1. orthorhombic ZrCoSi (space group #62), (100) surface plane, film 16.0 angstroms in thickness: r²SCAN+rVV10 density of states within about 0.2 eV of the Fermi level 0.683 states/eV per atom